Calculated properties

Cu2ZnGeTe4 (I-42m) by PET-OMat-S+D3(BJ) (machine-learned potential) -> volume 27 Å³ per atom
MoPt₅ (Cmmm, #65) by PET-OMat-S (machine-learned potential) -> volume 16 Å³ per atom
CaMg₂Ag₂ (I4/mmm, #139) by PET-MAD-S 1.6 (machine-learned potential) -> volume 23 Å³ per atom
AlMo₇ (P4/mmm, #123) by HSE06 -> volume 15 Å³ per atom